When fluorite-type PtSn₂ (Fm3̄m) (-1% biaxial strain in the (111) plane) is calculated with r²SCAN+SOC, the N(E) within ~0.2 eV of E_F is 0.315 states/eV per atom, the average electron speed at the Fermi level is 8.457 10⁵ m/s, the energy difference ΔE with respect to the unstrained lattice is 1.623 meV/atom and the average in-plane stress (σ_xx + σ_yy)/2 (tensile > 0) is -1.188 GPa. We ran GGA-PBEsol on ordered PbSe₀.₅S₀.₅ (C2/m) and found that its atomic volume is 27 Å3/atom. We ran MACE-MPA-0 (machine-learned potential) on TaNiSi (F4̄3m) (+2% biaxial strain in the (001) plane) and found that its energy difference ΔE with respect to the unstrained lattice is 11.86 meV/atom and its average in-plane stress (σ_xx + σ_yy)/2 (tensile > 0) is 6.156 GPa. We ran GGA-PBEsol on TaB₂ (R3̄m) and found that its formation energy is -0.3 eV per atom. In the lab, TaB2 (P6/mmm) shows a formation enthalpy of -209.2 kJ/mol (298 K).